Computed values

## D03 Ta3W (space group Fm-3m), dilute La solute
DFT-r2SCAN results
solution enthalpy ΔH$_{sol}$ of lanthanum: 2.83 eV
lanthanum solution energy E$_{sol}$ at saturation: 2.83 eV
change in supercell volume due to one La atom: 7.5 Å^3

## Zr$_3$N$_2$ (space group R$\bar{3}$c), isolated La solute atom
DFT-r2SCAN results
solution enthalpy ΔH$_{sol}$ of lanthanum: 2.25 eV
lanthanum solution energy E$_{sol}$ at saturation: 2.25 eV
change in supercell volume due to one La atom: 9.9 Å^3

## Ta$_2$Mo$_2$C$_3$ (space group C2/m), isolated La solute atom
DFT-r2SCAN results
solution enthalpy ΔH$_{sol}$ of lanthanum: 1.96 eV
lanthanum solution energy E$_{sol}$ at saturation: 2.87 eV
change in supercell volume due to one La atom: 10.9 Å^3

## C40 tantalum disilicide (space group P6$_4$22), isolated La solute atom
DFT-r2SCAN results
solution enthalpy ΔH$_{sol}$ of lanthanum: 3.04 eV
lanthanum solution energy E$_{sol}$ at saturation: 5.15 eV
change in supercell volume due to one La atom: 20.2 Å^3